When Pb4CdTe5 (R-3m) is calculated with r²SCAN (remark: without LO-TO splitting), the highest Γ-point phonon frequency is 120 cm-1.
We ran optPBE-vdW on Cu2ZnGeTe4 (I-4) (remark: without LO-TO splitting) and found that its highest Γ-point phonon frequency is 199 cm-1.
We ran DFT-LDA on Pb4S2SeTe (P4mm) (remark: without LO-TO splitting) and found that its highest Γ-point phonon frequency is 204 cm-1.
We ran r²SCAN on AuIrTa (No. 44) (remark: without LO-TO splitting) and found that its highest Γ-point phonon frequency is 174 cm-1.
When ScTaO4 (scandium orthotantalate) (No. 65) is calculated with SG4 (remark: without LO-TO splitting), the highest Γ-point phonon frequency is 812 cm-1.
We ran DFT-LDA on Pb3S4Sn (No. 166) (under biaxial strain of +1.2% in the (0001) plane) (remark: without LO-TO splitting) and found that its highest Γ-point phonon frequency is 233 cm-1.
When MgHgPb2As3P (P1) is calculated with GGA-PBEsol (remark: without LO-TO splitting), the highest Γ-point phonon frequency is 334 cm-1.
We ran r2SCAN+D3(BJ)-ATM on AlO8V2Y (No. 82) (remark: without LO-TO splitting) and found that its highest Γ-point phonon frequency is 862 cm-1.
We ran SevenNet-0 (machine-learned potential) on N3Ta2V (No. 38) (remark: without LO-TO splitting) and found that its highest Γ-point phonon frequency is 545 cm-1.
When Ba2O4V (No. 139) (under biaxial strain of +3% in the (100) plane) is calculated with HSE03 (remark: without LO-TO splitting), the highest Γ-point phonon frequency is 571 cm-1.
We ran GGA-PBEsol on Ta3IrGa5 (P-62m) (remark: without LO-TO splitting) and found that its highest Γ-point phonon frequency is 263 cm-1.
We ran HSE on CdHg2Te4Zn (No. 115) (remark: without LO-TO splitting) and found that its highest Γ-point phonon frequency is 174 cm-1.
When AsF3O4Sn3 (No. 146) is calculated with SevenNet-0 (machine-learned potential) (remark: without LO-TO splitting), the highest Γ-point phonon frequency is 764 cm-1.
When Co2NiRu2 (No. 10) (under biaxial strain of -2% in the (001) plane) is calculated with r²SCAN (remark: without LO-TO splitting), the highest Γ-point phonon frequency is 281 cm-1.
We ran GGA-PBEsol on CuInLa2Si2 (No. 187) (remark: without LO-TO splitting) and found that its highest Γ-point phonon frequency is 376 cm-1.
When Mn7S3Te4 (No. 44) (cell parameters taken from Zn7S3Te4) is calculated with MACE-MPA-0 (machine-learned potential) (remark: without LO-TO splitting), the highest Γ-point phonon frequency is 314 cm-1.
We ran HSE on FeNiPt2 (No. 123) (ε = -2.25% along [001], all other strain components zero) (remark: doubtful: the result may have an error that comes from the set-up or the analysis; without LO-TO splitting) and found that its highest Γ-point phonon frequency is 249 cm-1.
When IrSi5Ti2 (No. 21) is calculated with GGA-PBEsol (remark: without LO-TO splitting), the highest Γ-point phonon frequency is 428 cm-1.
When Cu2GaIn (No. 123) (cell parameters taken from Ir2InGa) is calculated with HSE (remark: without LO-TO splitting), the highest Γ-point phonon frequency is 169 cm-1.
We ran r²SCAN on Ga5P4Sb (Cm) (on the lattice of Ga5As4Sb) (remark: without LO-TO splitting) and found that its highest Γ-point phonon frequency is 336 cm-1.
We ran r²SCAN on Ir2VZn (No. 123) (under biaxial strain of +2% in the (001) plane, other dimensions fixed) (remark: without LO-TO splitting) and found that its highest Γ-point phonon frequency is 282 cm-1.
We ran PET-OMat-S (machine-learned potential) on Pt3Si3Ti2Zr (No. 156) (remark: without LO-TO splitting) and found that its highest Γ-point phonon frequency is 333 cm-1.
When CsK3S2 (No. 115) is calculated with r²SCAN (remark: without LO-TO splitting), the highest Γ-point phonon frequency is 184 cm-1.
When HfNa2O6Se (No. 148) (cell parameters taken from Na2HfTeO6) is calculated with HISS+SOC (remark: without LO-TO splitting), the highest Γ-point phonon frequency is 856 cm-1.